According to MACE-MPA-0 (machine-learned potential), tetragonal Hf4Mn (I4/m) has a bulk modulus K of 123 GPa.